DFT results

single silicon atom adsorbed on the Hf/Si-terminated (001) face of HfSi in the FeB structure, ideal cut, lowest-energy termination by DFT (r2SCAN) (remark: this method missed its lab check on pure metals' adatoms; this ideal face wouldn't be stable in equilibrium) → migration barrier along [010] 1.38 eV
non-crystalline InGaZnO4 formed by cooling at 3 kelvin per picosecond, O atom (bonded to 2 In, 1 Ga and 1 Zn; 3.92 Å from the defect) at interstitial H (charge +1; as a hydroxyl; nearest metals Ga at 2.3 Å, Zn at 2.4 Å, Zn at 2.5 Å, Ga at 2.6 Å and Zn at 3.2 Å) by LAK on r2SCAN geometries (remark: such values missed their lab check; a learned potential made the glass; the sign means little, as η is near 1) → ¹⁷O quadrupole coupling constant (C_Q) -2.28 MHz
amorphous HfO2 film surface with an areal OH density of 6.7/nm², tetrakis(ethylmethylamido)hafnium adsorbed on a full inhibitor layer of trimethoxy(propyl)silane (bound by Si(nPr)(OMe)3 + H* → SiC5H13O2* + CH4O; 2.5 per nm²), 1.19 nm² cell by r2SCAN+rVV10 (remark: not checked against measurements; one patch of a glass that a learned potential made) → molecular adsorption energy, E(surface + molecule) − E(surface) − E(molecule) -0.75 eV
alpha-Al2O3 [R-3c], interstitial O next to interstitial O, charge 0, atom: O with 4 Al at 1.80 to 2.12 Å and 1 O at 2.19 Å, 2.5 Å from the defect by PBEsol ΔSCF on r2SCAN geometries (remark: such values missed their lab check) → O 1s core-electron binding energy shift (ΔCEBE) relative to the pristine lattice -0.55 eV
dicobalt hexacarbonyl tert-butylacetylene adsorbed on Si(110), with one H on each top Si atom, coverage 0.60 per nm², intact by r2SCAN+rVV10 → Q_Bader(adsorbate), net -0.05 e, vacuum level shift ΔE_vac due to adsorption 0.15 eV
bare Ru(0001), surface Ru atom (bonded to 9 Ru, and to Cl of the adsorbate; level with the adsorbate-free surface's top heavy atom; one of 4 alike) beside intact adsorbed WCl5, coverage 0.99 per nm² by RPBE ΔSCF on r2SCAN+rVV10 geometries (remark: its lab check passed, but had no case like this; at best metastable, as a reacted form is lower) → Ru 3d5/2 core-level binding energy (CLBE, Fermi-level reference, aligned to one measured peak) 279.65 eV, Ru 3d5/2 binding energy shift relative to the substrate peak -0.34 eV
gaseous SnH(SiH3), name: hydrido(silyl)tin by CCSD(T)//ωB97X-D3(BJ) (remark: not checked against measurements) → vertical ionisation energy (VIE) 8.46 eV, adiabatic ionization potential with rearrangement of the cation 7.40 eV, vertical first electron affinity 1.49 eV, adiabatic electron affinity 1.59 eV, VDE of the anion 1.64 eV
gas-phase reaction AlMe2Cl + HF → AlMe2F + HCl by CCSD(T)//PBE0-D3(BJ) (remark: not checked against measurements; the saddle lies below the separated products; the reactants first form a complex; the barrier from the reactants' complex may be much higher) → ΔH^‡ at 298 K for one step, referenced to isolated reactants -33.4 kJ/mol
reorganized amorphous Ta2O5 surface with OH termination after HF adsorption to a coverage of 4.7 nm⁻², 1.27 nm² cell by r2SCAN+rVV10 (remark: a rebuilt layer, which a real surface needn't reach; from a provisional projection; one patch of a glass that a learned potential made) → mean ICOHP of the intact Ta–O back bonds before modification, for surface Ta bonded to 1 F of the added atoms -6.61 eV, mean ICOHP of remaining tantalum–oxygen back bonds after the modification at surface Ta attached to 1 added F -6.42 eV
α-quartz SiO2, Sn_Si-H_i, charge +1, atom: Sn with 4 O at 1.89 to 2.09 Å, part of the defect by DFT (r2SCAN) → net Bader charge on Sn in the ground state 2.51 e
gaseous CoMe(CO)3, name: tricarbonyl(methyl)cobalt by binary-encounter-Bethe (BEB) theory on Hartree-Fock orbitals with an ωB97M-V threshold (remark: not checked against measurements; its ionization threshold is unsure; Hartree-Fock's electronic state may differ from DFT's; a ground state's spin is unsure) → electron-impact ionisation rate coefficient for Maxwellian electrons at kT = 2 eV 5.8e-16 m³/s, electron-impact ionisation rate coefficient for Maxwellian electrons at kT = 3 eV 3.2e-15 m³/s, electron-impact ionisation rate coefficient for Maxwellian electrons at kT = 5 eV 1.6e-14 m³/s, electron-impact ionisation rate coefficient for Maxwellian electrons at kT = 10 eV 8.2e-14 m³/s
amorphous Ga-Zn oxide (Ga:Zn = 1:5), H atom (neighbours Ga at 1.60 Å (which has 3 O), Zn at 2.14 Å (4 O), Zn at 2.25 Å (3 O); nearest O at 2.59 and 2.68 Å) at an O vacancy holding one H (charge 0; as H on metal; the missing O was bonded to 1 Ga and 3 Zn; nearest metals Ga at 1.7 Å, Zn at 2.2 Å, Zn at 2.3 Å, Zn at 2.7 Å and Zn at 3.3 Å) by LAK on r2SCAN geometries (remark: a learned potential made the glass; it may ionize in a larger cell; this form is never the stable one in HSE06) → s-orbital spin population in the atom's PAW sphere 0.002 electrons
the gas-phase dissociation Mo(NtBu)⁻ → Mo + NtBu⁻ by ωB97M-V//ωB97X-D3(BJ) (remark: not checked against measurements; unsure, as CCSD(T) disagrees) → D(0 K) 3.85 eV
S substituting for Ir at the Σ5 (310)[001] symmetric tilt grain boundary in CsCl-type IrAl, substituting on the most compressed Ir site, one solute atom per 0.85 nm² by DFT (r2SCAN) (remark: not checked against measurements) → ΔE_seg from a substitutional site in bulk IrAl (negative = attractive) -0.94 eV
AlN(0001), with NH2 on three in four of the top Al atoms and NH3 on the rest, Br atom (no bond to the surface; accepting 3 H bonds from N) of reacted HBr (split into Br (with no bond to the surface) and H (on N)), coverage 1.00 per nm² by PBEsol ΔSCF on r2SCAN+rVV10 geometries (remark: its lab check passed, but had no case like this; the slab has an unscreened polarization field; the slab's own field lowers the top's lines by roughly 0.55 eV against the substrate's; other products may be lower) → Br 3d5/2 XPS binding energy referred to the vacuum level of the surface before adsorption and calibrated to a single measured peak 71.32 eV
gaseous BH2(NEtMe), name: (ethylmethylamino)borane by r2SCAN-D4//ωB97X-D3(BJ) (remark: this method's mean absolute error is over its lab check's limit) → vertical ionisation energy (VIE) 9.27 eV
perovskite-phase SrTiO3 with Hf occupying 2 of the Ti sites in 8 formula units, one quasi-random cell, stress-free, space group Cc by DD-PBE0 on r2SCAN+rVV10 geometries (remark: not checked against measurements; functionals give different space groups) → computed VBM–CBM gap 3.86 eV
amorphous In-Ga-O with In:Ga = 1:1, O atom (neighbours Ga at 1.84 Å (which has 4 O), In at 2.02 Å (4 O), In at 2.25 Å (5 O)), defect-free, quenched sample 4, 1 eV broadening, energy scale calibrated to ZnO's measured peak by LAK with a full core hole on r2SCAN geometries (remark: such values missed their lab check; a learned potential made the glass) → O K-edge XANES onset energy at σ = 0.25 Mb 531.31 eV, O K-edge XAS centroid (528–548 eV) 538.61 eV, photon energy of the 1st of 4 absorption maxima at the oxygen K edge 532.6 eV, O K-edge photoabsorption peak location (no. 2 of 4) 535.9 eV, E_peak (O K-edge absorption, peak 3 of 4) 540.7 eV, E_peak (O K-edge XAS, peak 4 of 4) 547.2 eV
amorphous In-Ga-O with In:Ga = 3:1, O atom (neighbours In at 1.99 Å (which has 5 O), In at 2.06 Å (5 O), In at 2.17 Å (6 O)), defect-free, quenched sample 4, 1 eV broadening, energy scale calibrated to ZnO's measured peak by r2SCAN with half a core hole (remark: such values missed their lab check; a learned potential made the glass) → O K-edge XANES onset energy at σ = 0.25 Mb 530.89 eV, O K-edge XAS centroid (528–548 eV) 538.51 eV, photon energy of the 1st of 2 absorption maxima at the oxygen K edge 533.2 eV, O K-edge photoabsorption peak location (no. 2 of 2) 538.7 eV
4H-SiC, N_i-N_i, 4H polytype, charge 0, C1 symmetry, local vibrational mode: the 3rd highest of 5 found about its light atoms by DFT (r2SCAN) → fraction of the mode's kinetic energy on a C atom 1.43 Å from the defect's N atom 0.41, proportion of the vibrational mode's kinetic energy carried by the defect N with the smaller separation from its closest C 0.35, fraction of the mode's kinetic energy on a C atom 1.46 Å from the defect's N atom 0.07, fractional contribution to the mode's kinetic energy from the defect nitrogen atom whose nearest carbon neighbour is further away 0.06, fraction of the mode's kinetic energy on a Si atom 1.65 Å from the defect's N atom 0.04, angle between the c axis and the displacement of the defect N atom with the shorter nearest-C distance 70 °
bare Ti(0001), etch step CHF3(g) → CHF (on 3 Ti) + 2 F (each on 3 Ti) (CHF3 breaking its C-F bond), 1.19 nm² cell by RPBE//r2SCAN+rVV10 (remark: not checked against measurements; its electronic state is in doubt; r2SCAN+rVV10's magnetism here may be an artefact) → adsorption energy before reaction (negative if bound) 0.12 eV, product energy with respect to the separated reactants -5.66 eV
surface reaction CHC_ads → CH_ads + C_ads at the Si-terminated (10-12) surface of TaSi2 by harmonic transition-state theory on optB88-vdW//rev-vdW-DF2 (remark: the same calculation in rev-vdW-DF2 missed its lab check on barriers) → log10 of the forward rate coefficient in s⁻¹ at 200 °C 1.8, log10 of the forward rate coefficient in s⁻¹ at 300 °C 3.8, log10 of the forward rate coefficient in s⁻¹ at 400 °C 5.2
Se replacing one Ge atom in isolated 1L puckered GeSe by hybrid DFT (HSE06) (remark: the same atoms are lower as another defect; not checked against measurements) → formation energy when neutral (from solid Se and diamond-structure Ge) 1.18 eV, zero-charge formation energy in Ge-rich growth conditions 1.54 eV, zero-charge formation energy in Se-rich growth conditions 0.82 eV
BH2OC(CH3)(CHC(CH3)(O)) on Mo(111) by detailed balance with unit sticking on optB88-vdW//rev-vdW-DF2 (remark: the same calculation in rev-vdW-DF2 missed its lab check on binding energies) → log10 of the rate constant for desorption in s⁻¹ at 200 °C -12.7, log10 of the rate constant for desorption in s⁻¹ at 300 °C -7.2, log10 of the rate constant for desorption in s⁻¹ at 400 °C -3.4